DFT results

Calculations on cubic potassium hexabromotellurate (-1% uniaxial strain along [001]) with MACE-MPA-0+D3(BJ) (machine-learned potential) yield a strain energy Es of 0.124 meV/atom and a uniaxial stress (tension positive) of -0.119 GPa.